Q: What does r2SCAN+U+rVV10 give for Rb3Cr2Br9 [P63/mmc]?
A: The heat of formation is -1.47 eV atom⁻¹.

Task: estimate the DFT (r2SCAN) result for rhombohedral Y2Mg17 [R-3m].
Answer: unscreened Drude plasma frequency ħω_p 3.37 eV, lowest principal unscreened plasma frequency 3.24 eV, lowest plasmon excitation energy 10.84 eV, Q_LSP (−ε′/ε″) at 633 nm 0.94, fraction of incident sunlight absorbed by an opaque specimen 25 % and visible light transmission (VLT) through a 10 nm film 18 %